At the r2SCAN+rVV10 level, B2TeO6 (P-1) shows a crystal density of 4.29 g/cm³, an energy above the lowest-energy combination of other phases of 39 meV/atom and a cohesive energy of the solid of 5.42 eV per atom.
At the r2SCAN meta-GGA level, RuBi12O20 (I23, No. 197) shows a crystal density of 9.08 g/cm³, an energy above the lowest-energy combination of other phases of 41 meV/atom and a cohesive energy of the solid of 3.98 eV per atom.
According to r2SCAN meta-GGA, Ba3Si2O7 (C2/c) has a crystal density of 4.72 g/cm³, an energy above the lowest-energy combination of other phases of 72 meV/atom and a cohesive energy of the solid of 6.13 eV per atom.
According to r2SCAN meta-GGA, monoclinic Y2O3 (C2/m) has a net magnetic moment μ of 0.00 μB/atom.
At the r2SCAN meta-GGA level, La3InO6 (R-3) (remark: without LO-TO splitting) shows a top zone-centre optical mode of 539 cm⁻¹.
According to a fit to the RPA's screening (on r2SCAN's bands), MgPdTeO6 (P42nm) has an inverse screening radius of 1.39 Å⁻¹.
At the the study of adsorption in HSE06 (starting from r2SCAN's structures) level, the (0001) surface of PtIn (P6/mmm) shows a HSE06-calculated hydrogen adsorption energy ΔE_H of -0.63 eV.
According to PBEsol+U+V (U and V by linear response), Ca5V3O13 (P63/m) (element: V) has a largest magnetic moment on any atom calculated with PBEsol+U+V of 0.84 Bohr magnetons.